Computed values

compound	space group	case	functional	migration barrier for Fe by vacancies along the easiest path, by a learned potential [eV]
Co4Fe5	I4/mmm, No. 139	ion: Fe, by: vacancy, directions: 1	a learned potential (on structures that it relaxed and DFT didn't)	0.63